- KIn2Sn2Cl7 (potassium indium tin chloride) in Imm2: r2SCAN+rVV10 electron effective mass along [001] 0.91 mₑ, electron effective mass along [100] 2.2 mₑ, effective mass of electrons along the crystallographic b axis 2.2 mₑ